Simulation summary

CCSD(T)//ωB97X-D3(BJ) gives the reaction of Ta(OH)$_2$F$_3$ with H$_2$O to form Ta(OH)$_3$F$_2$ and HF in the gas phase (remark: the same calculation in ωB97M-V missed its lab check on activation energies; the saddle lies below the separated products; its basis overbinds saddles with such heavy atoms, so the barrier is probably too low) an activation enthalpy at 298 K (from separated reactants, singlet path) of 10.9 kJ/mol.

PBE0-D3(BJ)//ωB97X-D3(BJ) gives the vapor-phase conversion of RuF5 to Ru(N(CH3)2)F4 by protonolysis with HN(CH3)2 (byproduct HF) (remark: the same calculation in ωB97M-V missed its lab check on activation energies; spin-contaminated) an activation enthalpy at 298 K (from separated reactants, doublet path) of -57.5 kJ/mol.

PW6B95-D3(BJ)//ωB97X-D3(BJ) gives the gas-phase protolysis Mo(CH2CHCH2)Cp(CO)2 + (CH3)3CNH2 → Mo((CH3)3CNH)Cp(CO)2 + CH3CHCH2 (remark: the same calculation in ωB97M-V missed its lab check on activation energies) an activation enthalpy at 298 K (from separated reactants, singlet path) of 126.4 kJ/mol.

PBE0-D3(BJ)//ωB97X-D3(BJ) predicts that the vapor-phase conversion of SiH$_2$(CH$_3$)(N(CH$_3$)$_2$) to SiH(CH$_3$)$_2$(N(CH$_3$)$_2$) through ligand exchange with Al(CH$_3$)$_3$ (coproduct AlH(CH$_3$)$_2$) (remark: not checked against measurements) has an activation enthalpy at 298 K (from separated reactants, singlet path) of 36.4 kJ/mol.

r2SCAN-D4//ωB97X-D3(BJ) predicts that the gas-phase silylation reaction Co(acac)2 + SiHCl$_3$ ⟶ Co(SiCl$_3$)(acac) + H(acac) (Hacac: acetylacetone (enol), acac: acetylacetonate) (remark: not checked against measurements; the saddle lies below the separated products) has an activation enthalpy at 298 K (from separated reactants, quartet path) of 107.0 kJ/mol.

r2SCAN-D4//ωB97X-D3(BJ) gives the reaction of Ga(CH$_3$)F$_2$ with HF to form GaF$_3$ and CH$_4$ in the gas phase (remark: the same calculation in ωB97M-V missed its lab check on activation energies) an activation enthalpy at 298 K (from separated reactants, singlet path) of 26.0 kJ/mol.

ωB97M-V//ωB97X-D3(BJ) predicts that the homogeneous gas-phase silylation step IrCl3 + SiHCl3 → Ir(SiCl3)Cl2 + HCl (remark: not checked against measurements; strong spin-orbit coupling is left out) has an activation enthalpy at 298 K (from separated reactants, triplet path) of -40.9 kJ/mol.

PBE0-D3(BJ)//ωB97X-D3(BJ) predicts that the protolysis reaction MoF$_5$(g) + HN(CH$_3$)$_2$(g) → Mo(N(CH$_3$)$_2$)F$_4$(g) + HF(g) (remark: the same calculation in ωB97M-V missed its lab check on activation energies) has an activation enthalpy at 298 K (from separated reactants, doublet path) of -19.1 kJ/mol.

r2SCAN-D4//ωB97X-D3(BJ) predicts that the vapor-phase conversion of RuCl4 to Ru(CH3CH(CH3)O)Cl3 by protonolysis with CH3CH(CH3)OH (byproduct HCl) (remark: the same calculation in ωB97M-V missed its lab check on activation energies; the saddle lies below the separated products; a ground state's spin is unsure) has an activation enthalpy at 298 K (from separated reactants, singlet path) of -8.1 kJ/mol.

ωB97M-V//ωB97X-D3(BJ) (ωB97X-V for some structures) gives the gas-phase reaction Ru(cymene) + C6H5OH → RuH(OC6H5)(cymene) (second reactant: a molecular model of a phenolic hydroxyl; surface modeled: an oxidised carbon mask, or a resist; cymene: p-cymene) (remark: not checked against measurements; another of the model's groups binds in the highest saddle, which may lie too low) an activation enthalpy at 298 K (from separated reactants, triplet path) of 5.9 kJ/mol.

r2SCAN-D4//ωB97X-D3(BJ) gives the gas-phase oxidative addition Ru(cod)(CO)2 + SiH2Cl2 → RuH(SiHCl2)(cod)(CO)2 (cod: 1,5-cyclooctadiene) (remark: the same calculation in ωB97M-V missed its lab check on activation energies) an activation enthalpy at 298 K (from separated reactants, singlet path) of -14.0 kJ/mol.

PBE0-D3(BJ)//ωB97X-D3(BJ) predicts that the vapor-phase conversion of RhCl(PF3) into RhHClF(PF3) via HF oxidative addition (remark: the same calculation in ωB97M-V missed its lab check on activation energies) has an activation enthalpy at 298 K (from separated reactants, singlet path) of 26.4 kJ/mol.

PW6B95-D3(BJ)//ωB97X-D3(BJ) predicts that the gas-phase abstraction Cu(Me-amd) + O → Cu(CH3NC(CH2)NCH3) + OH (Me-amd: N,N'-dimethylacetamidinate) (remark: the same calculation in ωB97M-V missed its lab check on activation energies; the saddle lies below the separated products) has an activation enthalpy at 298 K (from separated reactants, triplet path) of -129.1 kJ/mol.

PW6B95-D3(BJ)//ωB97X-D3(BJ) gives the gas-phase ligand-exchange reaction SiHCl$_3$ + SiF$_4$ → SiHCl$_2$F + SiClF$_3$ (remark: not checked against measurements) an activation enthalpy at 298 K (from separated reactants, singlet path) of 153.2 kJ/mol.

PBE0-D3(BJ)//ωB97X-D3(BJ) predicts that the gas-phase abstraction MoH2(EtCp)2 + OH → MoH2(cyclo[C(CH2CH2)CHCHCHCH])(EtCp) + H2O (remark: the same calculation in ωB97M-V missed its lab check on activation energies) has an activation enthalpy at 298 K (from separated reactants, doublet path) of -10.8 kJ/mol.

PBE0-D3(BJ)//ωB97X-D3(BJ) predicts that the vapor-phase conversion of RhCl(PF3) into RhH(CH3O)Cl(PF3) via CH3OH oxidative addition (remark: the same calculation in ωB97M-V missed its lab check on activation energies) has an activation enthalpy at 298 K (from separated reactants, singlet path) of 14.5 kJ/mol.

ωB97M-V//ωB97X-D3(BJ) gives the reaction of MoOCl$_2$F$_2$ with HF to form MoOClF$_3$ and HCl in the gas phase (remark: this method missed its lab check on activation energies) an activation enthalpy at 298 K (from separated reactants, singlet path) of 19.3 kJ/mol.

ωB97M-V//ωB97X-D3(BJ) predicts that the protolysis reaction ZrCl$_4$(g) + CH$_3$C(O)OH(g) → Zr(CH$_3$C(O)O)Cl$_3$(g) + HCl(g) (remark: this method missed its lab check on activation energies) has an activation enthalpy at 298 K (from separated reactants, singlet path) of -3.5 kJ/mol.

PW6B95-D3(BJ)//ωB97X-D3(BJ) predicts that the reaction of TaBr$_3$Cl$_2$ with HCl to form TaBr$_2$Cl$_3$ and HBr in the gas phase (remark: the same calculation in ωB97M-V missed its lab check on activation energies) has an activation enthalpy at 298 K (from separated reactants, singlet path) of 12.4 kJ/mol.

ωB97M-V//ωB97X-D3(BJ) gives the gas-phase abstraction Al(CH3CH(CH3)O)(CH3)2 + Cl → Al(CH3CH(CH3)O)(CH2)(CH3) + HCl (remark: this method missed its lab check on activation energies; the saddle lies below the separated products) an activation enthalpy at 298 K (from separated reactants, doublet path) of -32.7 kJ/mol.

ωB97M-V//ωB97X-D3(BJ) gives the oxidative addition Ir(acac)(cod)(g) + CH$_3$OH(g) → IrH(CH$_3$O)(acac)(cod)(g) (acac: acetylacetonate, cod: 1,5-cyclooctadiene) (remark: this method missed its lab check on activation energies) an activation enthalpy at 298 K (from separated reactants, singlet path) of 130.4 kJ/mol.

PW6B95-D3(BJ)//ωB97X-D3(BJ) gives the gas-phase protolysis Pt(CH3)2Cp(OH) + H2O → Pt(CH3)Cp(OH)2 + CH4 (remark: the same calculation in ωB97M-V missed its lab check on activation energies; part of the path wasn't followed, so the barrier may be higher) an activation enthalpy at 298 K (from separated reactants, singlet path) of 173.4 kJ/mol.

r2SCAN-D4//ωB97X-D3(BJ) predicts that the reaction of Nb(CH$_3$O)F$_4$ with CH$_3$OH to form Nb(CH$_3$O)$_2$F$_3$ and HF in the gas phase (remark: the same calculation in ωB97M-V missed its lab check on activation energies; the saddle lies below the separated products) has an activation enthalpy at 298 K (from separated reactants, singlet path) of -13.3 kJ/mol.

r2SCAN-D4//ωB97X-D3(BJ) gives the reaction of Ta(CH$_3$O)$_4$(NH$_2$) with NH$_3$ to form Ta(CH$_3$O)$_3$(NH$_2$)$_2$ and CH$_3$OH in the gas phase (remark: the same calculation in ωB97M-V missed its lab check on activation energies; the saddle lies below the separated products) an activation enthalpy at 298 K (from separated reactants, singlet path) of 8.3 kJ/mol.

r2SCAN-D4//ωB97X-D3(BJ) gives the oxidative addition reaction IrCl(CO)$_3$ + CH$_3$OH → IrH(CH$_3$O)Cl(CO)$_3$ in the gas phase (remark: the same calculation in ωB97M-V missed its lab check on activation energies) an activation enthalpy at 298 K (from separated reactants, singlet path) of 148.3 kJ/mol.

r2SCAN-D4//ωB97X-D3(BJ) predicts that the gas-phase addition MoO2Br2 + SiCl(CH3)3 → MoO(Si(CH3)3(O))Br2Cl (remark: not checked against measurements) has an activation enthalpy at 298 K (from separated reactants, singlet path) of 81.3 kJ/mol.

PW6B95-D3(BJ)//ωB97X-D3(BJ) predicts that the gas-phase abstraction IrH(PF3)4 + NH2 → Ir(PF3)4 + NH3 (remark: the same calculation in ωB97M-V missed its lab check on activation energies; strong spin-orbit coupling is left out) has an activation enthalpy at 298 K (from separated reactants, doublet path) of -9.4 kJ/mol.

PW6B95-D3(BJ)//ωB97X-D3(BJ) gives the gas-phase reaction CoCp(CO) + Si(OOH)(OSiH3)3 → CoH(OOSi(OSiH3)3)Cp(CO) (second reactant: a molecular model of a hydroperoxide; surface modeled: silica) (remark: not checked against measurements) an activation enthalpy at 298 K (from separated reactants, singlet path) of 66.1 kJ/mol.

PW6B95-D3(BJ)//ωB97X-D3(BJ) predicts that the gas-phase reaction MoO2(acac)2 + cyclo[NHSiH2NHSiH2] → MoO(cyclo[NSiH2NHSiH2])(acac)2(OH) (second reactant: a molecular model of a silazane ring of two Si; surface modeled: silicon nitride; acac: acetylacetonate) (remark: not checked against measurements; a structure keeps a stray imaginary mode) has an activation enthalpy at 298 K (from separated reactants, singlet path) of 121.2 kJ/mol.

PBE0-D3(BJ)//ωB97X-D3(BJ) gives the oxidative addition reaction Pt(CH$_3$)$_2$(CO) + SiH$_2$Cl$_2$ → Pt(SiH$_2$Cl)(CH$_3$)$_2$Cl(CO) in the gas phase (remark: the same calculation in ωB97M-V missed its lab check on activation energies) an activation enthalpy at 298 K (from separated reactants, singlet path) of -24.9 kJ/mol.

r2SCAN-D4//ωB97X-D3(BJ) gives the gas-phase oxidative addition Rh(C$_2$H$_4$)$_2$(acac) + CH$_4$ → RhH(C$_2$H$_4$)$_2$(acac)(CH$_3$) (acac: acetylacetonate) (remark: the same calculation in ωB97M-V missed its lab check on activation energies) an activation enthalpy at 298 K (from separated reactants, singlet path) of 141.0 kJ/mol.

PBE0-D3(BJ)//ωB97X-D3(BJ) predicts that the gas-phase ligand-exchange reaction NbF$_5$ + BBr$_3$ → NbBrF$_4$ + BBr$_2$F (remark: not checked against measurements) has an activation enthalpy at 298 K (from separated reactants, singlet path) of 2.6 kJ/mol.